{"compound": "reaction P(O)H2(g) + e⁻ → PH2(g) + O⁻(g)", "method": "r2SCAN-D4//ωB97X-D3(BJ)", "remark": "not checked against measurements", "thermodynamic energy threshold E_thr at 0 K [eV]": 3.27}